formula	system	functional	remark	result
5-layer-thick WSe2 nanosheet stacked in the order AbA, BaB, AbA, BaB, AbA	anion positions in capital letters, lowest atomic plane first	r²SCAN+rVV10	not checked against measurements	valence-band maximum (VBM) at Γ vs. vacuum above the slab -5.071 eV; fraction of the VBM probability density in layer 1 from the bottom 5 %; fraction of the VBM probability density in layer 2 from the bottom 26 %; fraction of the VBM probability density in layer 3 from the bottom 38 %; fraction of the VBM probability density in layer 4 from the bottom 26 %; fraction of the VBM probability density in layer 5 from the bottom 5 %
6-layer stack of H-MoTe2 in AbA BcB CaC AbA BcB CaC stacking	anion positions in capital letters, lowest atomic plane first	rev-vdW-DF2 with spin-orbit coupling	not checked against measurements	K-point valence band edge referenced to the upper vacuum level -4.956 eV; fraction of the VBM probability density in layer 1 from the bottom 0.00 %; fraction of the VBM probability density in layer 2 from the bottom 0.00 %; fraction of the VBM probability density in layer 3 from the bottom 0.00 %; fraction of the VBM probability density in layer 4 from the bottom 0.00 %; fraction of the VBM probability density in layer 5 from the bottom 2 %
5-layer stack of MoS2 in AbA BcB CbC AcA CaC stacking	anion positions in capital letters, lowest atomic plane first	rev-vdW-DF2 with spin-orbit coupling	not checked against measurements	valence-band maximum (VBM) at Γ vs. vacuum above the slab -5.490 eV; fraction of the VBM probability density in layer 1 from the bottom 7 %; fraction of the VBM probability density in layer 2 from the bottom 32 %; fraction of the VBM probability density in layer 3 from the bottom 40 %; fraction of the VBM probability density in layer 4 from the bottom 19 %; fraction of the VBM probability density in layer 5 from the bottom 3 %
4-layer stack of BN in Ab Bc Ca Bc stacking	anion positions in capital letters, lowest atomic plane first	rev-vdW-DF2	not checked against measurements	VBM relative to the vacuum level above -5.897 eV; E_CBM − E_vac (top side) -1.748 eV
an SnS-type monolayer of SnSe	at -2% strain along the armchair axis with the other axis held, relaxed from a polar start	PBEsol with spin-orbit coupling	not checked against measurements; it has no polar well	valence band maximum with respect to the top-side vacuum level, at 0.84 of the Γ→Y distance -3.975 eV; conduction band minimum relative to the vacuum above (at 0.84 of the way from Γ to X) -3.580 eV
stack of α-In2Se3 (fourfold side down), α-In2Se3 (fourfold side down) and α-In2Se3 (fourfold side up) (bottom to top) in AbBcA BaAcB AcBbA stacking	anion positions in capital letters, lowest atomic plane first	rev-vdW-DF2 with spin-orbit coupling	not checked against measurements; rough, as the gap is nearly or fully closed	valence band maximum with respect to the top-side vacuum level, at 0.38 of the Γ→K distance -5.164 eV; fraction of the VBM probability density in layer 1 from the bottom 0.00 %; fraction of the VBM probability density in layer 2 from the bottom 57 %; fraction of the VBM probability density in layer 3 from the bottom 43 %; vacuum-aligned CBM at fractional position 0.04 along Γ→K (top-side vacuum reference) -5.210 eV; layer 1 contribution to the CBM (layers counted from the bottom) 15 %
AbbA BccB-stacked parallel InSe bilayer	biaxial strain ε = +4%, site order: bottom to top, uppercase = anion	LDA	not checked against measurements	VBM relative to the vacuum level above -5.629 eV; E_CBM − E_vac (top side) -5.189 eV
4-layer MoSe2 with AbA BcB CbC BaB stacking	anion positions in capital letters, lowest atomic plane first	rev-vdW-DF2	not checked against measurements	VBM relative to the vacuum level above -5.295 eV; E_CBM − E_vac (top side) -4.360 eV
two-layer HfS2 with antiparallel alignment and atomic planes ordered AbC AcB from bottom to top	anion positions in capital letters, lowest atomic plane first	rev-vdW-DF2 with spin-orbit coupling	not checked against measurements	valence-band maximum (VBM) at Γ vs. vacuum above the slab -6.387 eV; fraction of the VBM probability density in layer 1 from the bottom 73 %; fraction of the VBM probability density in layer 2 from the bottom 27 %; CB edge position (M point) vs. top vacuum level -5.351 eV; layer 1 contribution to the CBM (layers counted from the bottom) 12 %; layer 2 contribution to the CBM (layers counted from the bottom) 88 %
single-layer InSe stacked on polar single-layer Al2Te3 with the α-In2Se3 structure	1×1/1×1 stacking, polar layer strained to match, polarization pointing toward InSe on its tetrahedral side	HSE06 on r²SCAN+rVV10 geometries	not checked against measurements	valence-band maximum (VBM) aligned to the vacuum above the slab (at a fraction 0.26 of the Γ→M line) -4.438 eV; fraction of the VBM probability density in layer 1 from the bottom 100 %; fraction of the VBM probability density in layer 2 from the bottom 0.00 %; E_CBM(Γ) − E_vac (top side) -4.022 eV; layer 1 contribution to the CBM (layers counted from the bottom) 6 %; layer 2 contribution to the CBM (layers counted from the bottom) 94 %
stack of MoS2, WS2 and WS2 (bottom to top) in AbA BcB AbA stacking	sites labeled bottom to top, uppercase for anions and lowercase for cations, strained to the same lattice parameter	rev-vdW-DF2	not checked against measurements	VBM relative to the vacuum level above -5.406 eV; E_CBM − E_vac (top side) -4.396 eV
5-layer stack of WS2 in AbA CaC BcB CbC BaB stacking	anion positions in capital letters, lowest atomic plane first	LDA	not checked against measurements	VBM relative to the vacuum level above -5.314 eV; E_CBM − E_vac (top side) -4.386 eV